Calculations on a Ga atom (with a share of the trapped electrons; neighbours O at 1.89, 1.96 and 1.96 Å; nearest metal Ga at 2.51 Å; 1.84 Å from the defect) at an O vacancy (charge 0; the missing O was bonded to 1 In and 2 Ga; nearest metals Ga at 1.6 Å, Ga at 1.8 Å, In at 2.3 Å, Zn at 2.9 Å and Zn at 3.0 Å) in amorphous InGaZnO4 with r²SCAN (remark: such values missed their lab check; a learned potential made the glass) yield a quadrupole coupling C_Q of ⁷¹Ga of -26.3 MHz and a field-gradient asymmetry η of 0.47.